First-principles data

| Formula | Space group | Case | Functional | Result |
|---|---|---|---|---|
| La<sub>2</sub>Rh<sub>2</sub>In<sub>3</sub> | C2/m | - | optB86b-vdW | electronic density of states near the Fermi level (within about 0.4 eV) 0.648 states/eV per atom |
| ZrSn<sub>2</sub>S<sub>4</sub>Se<sub>2</sub> | C2/m | freestanding sheet, 1-layer slab | rVV10 | m<sub>h</sub>* (harmonic average over directions) 0.453 m0 |